Simulation summary

amorphous Ga2O3, O atom (bonded to 3 Ga; 3.64 Å from the defect) at an O vacancy holding one H (charge +1; as H on metal; the missing O was bonded to 3 Ga; nearest metals Ga at 1.9 Å, Ga at 2.2 Å, Ga at 2.6 Å, Ga at 2.7 Å and Ga at 2.9 Å) by HSE06 on r²SCAN geometries (remark: such values missed their lab check; a learned potential made the glass) → quadrupole coupling C_Q of ¹⁷O 5.00 MHz
clean RuAl(110) surface, ordered monolayer of the thiol C6H5F9S (R-SH → RS* + ½ H2, R = 1H,1H,2H,2H-perfluorohexyl), 2.28 molecules per nm², 2 per cell by r²SCAN+rVV10 on rev-vdW-DF2 geometries (remark: not checked against measurements; r2SCAN+rVV10's magnetism here may be an artefact) → reaction energy per molecule (from the uncoated surface and the gas, negative if favourable) -2.71 eV, work function of the uncoated surface 4.82 eV
clean Pt(111), ordered monolayer of the carboxylic acid C12H24O2 (R-COOH → RCOO* + ½ H2, R = undecyl), 3.75 molecules per nm², 1 per cell by rev-vdW-DF2 (remark: not checked against measurements) → reaction energy per molecule (from the uncoated surface and the gas, negative if favourable) -1.09 eV, reaction energy per area (from the uncoated surface and the gas, negative if favourable) -4.1 eV/nm², work function of the uncoated surface 5.99 eV
clean (0001)-oriented surface of La2O3 in the hexagonal phase, reaction La(tfac)2* + Htfac(g) → La(tfac)3* + H* (on O) (tfac = trifluoroacetylacetonate) at a top La atom (originally bonded to 6 O), 1.20 nm² cell by ωB97M-V//r²SCAN+rVV10 (remark: not checked against measurements; crowded by its periodic images) → reaction energy of the ligand's uptake -2.22 eV
hydroxylated m-HfO2(001) surface at a bridging OH coverage of 7.6 nm⁻², band of the antisymmetric Hf-O stretch of OH bonded to two Hf (mixed with the symmetric Hf-O stretch of OH bonded to two Hf; bend of OH bonded to two Hf; 4 modes per cell), 1.1 nm² cell by rev-vdW-DF2 → mean length of the stretching bonds 2.154 Å
MgSe2Zn (space group P-4m2), Cl substitutional on Se (Cl_Se), an ordered alloy by HSE06 + a hydrogenic model with r²SCAN's band mass (remark: the host's gap may be too narrow; this method missed its lab check) → transition level above valence band (+1/0) 2.90 eV, transition level below conduction band (+1/0) 0.04 eV
zinc-blende GaAs (space group F-43m), P on Ga's site, neutral by r²SCAN + T-matrix (remark: not checked against measurements) → lowest resonant phonon-scattering frequency (sharp or broad, from the scattering phase shifts) 1.5 THz
interstitial O atom in the vicinity of the a-Al2O3/a-SiO2 interface, 2.6 Å into the amorphous Al2O3 from interface 1, bonded to 1 Al + 1 Si at charge +1, bonded to 1 Al + 1 Si at charge -2 by TASK (remark: one site in one model; one charge is only metastable; the glass itself may hold the carrier; includes a wider rearrangement of the stack; the defect moves or rebonds away from this site; not converged with the cell's size; its depth differs with its charge; the same calculation in HSE06 missed its lab check) → transition level above valence band of amorphous Al2O3 (0/-1) -0.29 eV